Computed values

We ran BEEF-vdW on rev-vdW-DF2 geometries on an ordered monolayer of C6H6O (R-OH → RO* + ½ H2, R = phenyl) on (111) face of bare copper (2-molecule cell, 4.55 molecules/nm²) (remark: not checked against measurements) and found that its reaction energy per molecule (from the uncoated surface and the gas, negative if favourable) is -0.23 eV and its work function of the uncoated surface is 4.99 eV.